Simulation summary

orthorhombic AlGa₃As₂N₂ in Fmm2; PET-OMat-S (machine-learned potential); average volume per atom: 17 Å3/atom
VFe2Co in P4/mmm; MACE-MPA-0 (machine-learned potential); average volume per atom: 12 Å3/atom